DFT results

DFT-LDA gives rhombohedral Si<sub>2</sub>CGe(11-20) surface (R3m) (8.3 Å thick) an avg. NN distance r<sub>NN</sub> of 2.003 Å, a distance between the top and bottom atomic planes of the slab of 8.202 Å and a minimum interatomic distance of 1.815 Å.
PET-MAD-S 1.6+D3(BJ) (machine-learned potential) predicts that SnSSe (C2/m) has a mean atomic volume of 24.5 Å3/atom.